DFT results

SiO₂/Si(001) interface, Si atom (bonded to 1 O at 1.64 Å and 3 Si at 2.40 to 2.58 Å; 1.3 Å from the defect's centre; 0.6 Å into the Si from the interface) at an O vacancy (charge 0; 0.3 Å into the Si from the interface) in a stack / r2SCAN ΔSCF on HSE06 geometries (remark: atoms' shifts narrowly missed their lab check; one small model of the interface; the frozen core made Si's shifts 12% too large in test molecules) / core-level Si 2p binding-energy shift (relative to the same atom without the defect): -0.73 eV